| Formula | Method | Remark | ΔE_rxn (species adsorbed separately) [eV] |
|---|---|---|---|
| reaction Ru(MeCp)* → Ru* + (MeCp)* on Ru(0001) | rev-vdW-DF2 | this method puts whole depositions too far uphill | 0.02 |